DFT results

r2SCAN+rVV10 gives the reaction SiMe3(NMe2) → C5H14NSi* + H* (by C-H scission, with the H going to the surface's N; SiMe3(NMe2) = (dimethylamino)trimethylsilane) on bare TiN(100) (1.16 nm² cell) a length of the new H-N bond in the product of 1.04 Å.
PBE0-D3(BJ) gives the gas-phase reaction Ti(C5Me5)(OtBu)3 → Ti(C5Me5)(OH)(OtBu)2 + Me2C=CH2 (remark: not checked against measurements) a reaction enthalpy at 298 K of 73.0 kJ/mol and a reaction entropy at 298 K and 1 bar of 198 J/(mol K).
r2SCAN+rVV10 predicts that the reaction SiH2Cl2(g) → SiHCl2* + H* (dissociative adsorption) at the two atoms of one dimer (bare Ge and bare Ge) on clean germanium (001) 2×1 surface under an equibiaxial in-plane strain of −1.5% (slab model with a 2.48 nm² lateral cell) has a zero-point correction to the activation barrier (from the adsorbed state) of -0.06 eV, a zero-point correction to the transition-state energy (relative to the separated reactants) of -0.04 eV, a zero-point correction to the adsorption energy before reaction of 0.01 eV and a zero-point correction to the reaction energy (from the separated reactants to the product) of 0.00 eV.
r2SCAN-D4/SMD//B3LYP-D4 predicts that the aqueous cleavage of the B-N bond of B(OH)2-NHB(NH2)2 (a cluster model of boron nitride) by acid hydrolysis with H3O⁺ (microsolvated by 3 extra waters, 1 mol/L etchant, associative route) (remark: this method missed its lab check) has a Gibbs energy barrier at 25 °C (largest rise from the reactants or any minimum reached first) of 45.9 kJ/mol and a log10 of the Eyring rate per bond in s⁻¹ (25 °C, 1 mol/L of etchant) of 4.8.
r2SCAN on HSE06 geometries predicts that the $\mathrm{Li_{Ga}}$ defect in GaN (charge 0, spin 1, about Cs symmetry, nucleus: Ga with 4 N at 1.89 to 1.97 Å, 3.86 Å from the atom with the most spin, mean of 2 alike) has a quadrupole coupling eQVzz/h of ⁶⁹Ga of -17.0 MHz and a net spin on the atom (in its Voronoi cell) of -0.002 electrons.
r2SCAN on r2SCAN+rVV10 geometries gives one CO molecule in a-SiO$_2$ (most stable site in a single supercell, center 3.05 Å from the nearest unperturbed host atom, shortest guest–host distance d(C–O) = 2.99 Å) (remark: not checked against measurements; a learned potential made the glass) a solution energy (from the free gas, negative if bound) of -0.04 eV.
r2SCAN meta-GGA gives a Ga atom (bonded to 4 O; 3.57 Å from the defect) at an O vacancy holding one H (charge +1; as H on metal; the missing O was bonded to 1 Ga and 2 Zn; nearest metals Ga at 1.6 Å, Zn at 2.0 Å, Zn at 2.1 Å, Zn at 3.4 Å and Ga at 3.6 Å) in amorphous InGaZnO$_4$ with a low mass density of 5.24 g cm⁻³ (remark: such values missed their lab check; a learned potential made the glass; the sign means little, as η is near 1) a quadrupole coupling C_Q of ⁷¹Ga of 22.0 MHz and a field-gradient asymmetry η of 1.
PBEsol on HSE06 geometries gives the $\mathrm{V_{Ge}}$–$\mathrm{V_{Si}}$ center in zinc-blende Si$_{0.5}$Ge$_{0.5}$ (an ordered alloy, charge -2, spin 1, about Cs symmetry, nucleus: Ge with 3 Si at 2.41 to 2.44 Å, 3.41 Å from the atom with the most spin) (remark: not a gapped ground state in this method; the isotropic part lacks core polarization) an isotropic ⁷³Ge hyperfine coupling a of -80.4 MHz and an axial ⁷³Ge hyperfine coupling b (A∥ = a + 2b) of -3.40 MHz.
RPBE//r2SCAN+rVV10 gives the reaction H2(g) + Cl* → H* + HCl(g) (exchange with a surface group; the two bonds swap partners) at a surface Si atom that is rebonded to a step on Cl-covered Si(001)-2×1 with rebonded SB steps (slab model with a 4.73 nm² lateral cell) (remark: not checked against measurements) an activation barrier (from the adsorbed state) of 2.16 eV, a transition-state energy (relative to the separated reactants) of 2.28 eV and a reverse barrier (from the adsorbed products) of 1.05 eV.
r2SCAN meta-GGA gives NiSi [Pnma] (structure type MnP, lattice parameters b < a < c, [100] tensile test under uniaxial stress conditions) a transverse strain (perpendicular to the load and to [010], at 1% tensile strain) of 0.2 %, a transverse strain (perpendicular to the load and to [010], at 2.5% tensile strain) of 0.5 %, a transverse strain (perpendicular to the load and to [010], at 3.1% tensile strain) of 0.5 %, a transverse strain (perpendicular to the load and to [010], at 3.8% tensile strain) of 0.6 % and a transverse strain (perpendicular to the load and to [010], at 4.1% tensile strain) of 0.8 %.
PBE0-D3(BJ) predicts that the gas-phase reaction SbH2Ph → SbH + C6H6 (remark: not checked against measurements; the products need a change of spin) has an activation enthalpy at 298 K (one step) of 136.9 kJ/mol and an activation entropy at 298 K and 1 bar (one step) of -14 J/(mol K).
ωB97M-V//ωB97X-D3(BJ) predicts that the gas-phase dissociation InF(NH2)2⁻ → InF(NH2) + NH2⁻ (remark: not checked against measurements) has a dissociation energy at 0 K of 3.30 eV.